Computed values

Compound & System & Method & Remark & Initial-state chemical shift of the O 1s binding energy from its mean in the defect-free film [eV] & ΔE$_{B}$(O 1s, initial state) with respect to the same site in the defect-free cell [eV] \\
\hline
amorphous oxide with a metal composition of In:Ga:Zn = 4:1:1 & O atom (bonded to 1 In, 1 Ga and 1 Zn; to 2 In, 1 Ga and 1 Zn without the defect; 1.89 Å from the defect) at interstitial H (charge -1; as a hydroxyl; nearest metals In at 2.4 Å, Ga at 2.5 Å, In at 2.5 Å, In at 2.6 Å and Zn at 2.7 Å) & r2SCAN & not checked against measurements; a learned potential made the glass; it may ionize in a larger cell; metals trap two of the electrons, and in HSE06 such forms are almost never as stable as charge +1; includes a lasting rearrangement of the glass; without the cell's charged background, about 0.2 eV higher per unit of positive charge; with the core hole its sign may differ & 0.04 & -0.03 \\